According to rev-vdW-DF2//r²SCAN+rVV10, the reaction F(g) → F(surface) on clean p(2×2)-reconstructed Ge(100) surface with asymmetric (buckled) dimers after uptake of 7.8 F atoms/nm² (1.28 nm² cell) (remark: r2SCAN+rVV10 missed its lab check on metals; a rebuilt layer, which a real surface needn't reach) has a mean ΔE$_{rxn}$ from zero up to this coverage of -4.60 eV. According to ωB97M-V//ωB97X-D3(BJ), the gas-phase dissociation Al(iPr)Cl2⁺ → AlCl2⁺ + iPr (remark: not checked against measurements) has a ΔE of dissociation at 0 K of 1.92 eV.